Within PBEsol on r2SCAN geometries, the recoil ejection of SiBr3 from the surface of Br/Si(100) at a coverage of 8.5 nm⁻² (substrate initially bare with p(2×2) buckled dimers) (entire SiBr3 fragment knocked perpendicularly away from the surface, initially held by 1 Si–Si bond with its Si atom 1.48 Å lower than the highest atom, lateral cell area 1.18 nm², 0 K) (remark: the same calculation in r2SCAN missed its lab check on differences between elements' cohesive energies) is found to have an energy to remove a neutral SiBr3 fragment to infinity without any relaxation of 2.53 eV.